First-principles data

| Formula | Space group | System | Functional | Result | experiment |
|---|---|---|---|---|---|
| cubic copper palladium sulfide Cu$_{4}$Pd$_{12}$S$_{7}$ | I$\bar{4}$3m | - | r2SCAN | bulk modulus K 117 GPa | - |
| orthorhombic Ba$_{2}$Ti$_{3}$TaAs$_{4}$O$_{2}$ | Pmma | - | r2SCAN | bulk modulus K 80 GPa | - |
| monoclinic actinium magnesium hafnium selenide Ac$_{2}$MgHfSe$_{6}$ | P2$_{1}$/c | (11$\bar{1}$)-oriented surface | r2SCAN+rVV10 | surface formation energy 0.81 J m⁻² | - |
| trigonal Ra$_{5}$Sb$_{4}$Te$_{3}$ | P$\bar{3}$m1 | - | r2SCAN+rVV10 | shear modulus of elasticity 12 GPa; Young's modulus of elasticity 32 GPa | - |
| rhombohedral Ba$_{3}$SrGa$_{2}$Sb$_{2}$O$_{12}$ | R3m | - | r2SCAN | D$_{calc}$ 6.53 g/cc; decomposition energy ΔE$_{d}$ (compound minus competing phases) 44 meV per atom; cohesive energy per atom 5.04 eV/atom | - |
| tetragonal KBaMnUO$_{6}$ | P4/nmm | - | r2SCAN | D$_{calc}$ 6.58 g/cc; decomposition energy ΔE$_{d}$ (compound minus competing phases) 25 meV per atom; cohesive energy per atom 5.75 eV/atom | - |
| monoclinic cobalt gallium antimonide Co$_{5}$Ga$_{4}$Sb$_{2}$ | C2/m | - | r2SCAN | volume per atom 15.0 Å³/atom | - |
| tetragonal intermetallic ScVCo$_{2}$Bi$_{2}$ | I$\bar{4}$2d | - | r2SCAN | volume per atom 18.2 Å³/atom | - |
| orthorhombic barium tin oxide Ba$_{4}$Sn$_{3}$O$_{10}$ | Cmce | - | r2SCAN | ΔE$_{f}$ -2.45 eV/atom | - |
| monoclinic cesium lithium tantalum sulfide Cs$_{2}$LiTaS$_{4}$ | C2 | - | r2SCAN | volume per atom 32.8 Å³/atom | - |
| tetragonal LaI$_{2}$Cl | I4/m | - | r2SCAN+rVV10 | ΔE$_{f}$ -2.12 eV/atom | - |
| trigonal barium calcium oxide BaCa$_{2}$O$_{3}$ | P$\bar{3}$m1 | - | r2SCAN | electron effective mass for density of states calculations 1.46 m0; hole DOS mass 1.62 m0; minimum interband spacing to the next-higher band over near-edge electron states 2.39 eV; minimum directional electron effective mass 0.51 m0; m*$_{e}$ along the heaviest axis 1.00 m0; splitting between the spin-up and spin-down conduction band minima 0.00 eV | - |
| triclinic lithium magnesium tantalum oxide Li$_{10}$Mg$_{9}$Ta$_{4}$O$_{24}$ | P1 | - | r2SCAN | ΔE$_{f}$ -2.84 eV/atom | - |
| MgZn5O6 | P31m | - | HSE06 | calculated band gap 2.94 eV | - |
| tetragonal CALYO | I4mm | - | an estimate of Ce³⁺'s light (r2SCAN+U ΔSCF and a learned potential's force constants, scaled to measurement) | predicted energy of the 5d–4f luminescence of Ce³⁺ 2.76 eV | - |
| tetragonal tantalum niobium oxide TaNb$_{2}$O$_{3}$ | P4/mmm | - | PBEsol | D$_{calc}$ 9.35 g/cc; decomposition energy ΔE$_{d}$ (compound minus competing phases) -7 meV per atom; electronic DOS g(E$_{F}$) 0.38 per eV per atom | - |
| triclinic beryllium palladium chloride BePdCl$_{6}$ | P1 | - | r2SCAN | shear modulus of elasticity 5 GPa; Young's modulus of elasticity 11 GPa | - |
| tetragonal yttrium telluride Y$_{4}$Te$_{5}$ | I4/m | - | r2SCAN | magnetic moment per atom 0.00 Bohr magnetons per atom | - |
| tetragonal scandium platinum silicide ScPt$_{5}$Si | P4/mmm | - | PBEsol | bulk modulus K 229 GPa | - |
| β-manganese monosulfide | - | - | r2SCAN+rVV10 | highest magnetic moment on any atom 4.09 Bohr magnetons; magnetic polarization J 0.00 T; E(lowest non-FM order) − E(FM) -210 meV per magnetic atom | ordered moment = 5 μB (β, for Mn, 4.7 K) |
| tetragonal aluminum titanium tin fluoride AlTi$_{8}$Sn$_{7}$F$_{48}$ | P4/mmm | - | HSE06 | calculated band gap 1.48 eV | - |
| triclinic CuMgSe$_{4}$O$_{10}$ | P$\bar{1}$ | - | r2SCAN+U+rVV10 | shear modulus of elasticity 20 GPa; Young's modulus of elasticity 49 GPa | - |
| HfTa7Pt8Ga8 | F-43m | - | r2SCAN | bulk modulus K 188 GPa | - |
| orthorhombic palladium zinc arsenide Pd$_{4}$ZnAs | Pnma | - | r2SCAN | magnetic moment per atom 0.00 Bohr magnetons per atom | - |